With GGA-PBEsol, we obtain for CaScSb [I4/mmm] a mean atomic volume of 26.7 Å³/atom.

Calculations on WRu3 [I4/mmm] with MACE-MPA-0 (machine-learned potential) yield a single-crystal elastic constant C44 of 188.7 GPa, a Poisson's ratio from the Hill-averaged bulk and shear moduli of 0.291, an isotropic aggregate VP of 6.125 km s⁻¹, a polycrystalline transverse sound velocity of 3.323 km s⁻¹ and a ΘD (elastic) of 452.8 K.